Simulation summary

LAK with a full core hole on r2SCAN geometries predicts that an O atom (neighbours Zn at 1.91 Å (which has 4 O), Zn at 1.97 Å (4 O), In at 2.11 Å (6 O)) in amorphous InGaZnO4 of low density (5.24 g/cm³) (defect-free, quenched sample 3, 1 eV broadening, energy scale calibrated to ZnO's measured peak) (remark: such values missed their lab check; a learned potential made the glass) has an onset of the O K-edge absorption (where the cross-section reaches 0.25 Mb) of 531.37 eV, a centroid of the O K-edge absorption (over 528 to 548 eV) of 538.39 eV, a peak energy of the O K-edge absorption (1st of 3 peaks) of 533.3 eV, a peak energy of the O K-edge absorption (2nd of 3 peaks) of 538.1 eV and a peak energy of the O K-edge absorption (3rd of 3 peaks) of 546.9 eV.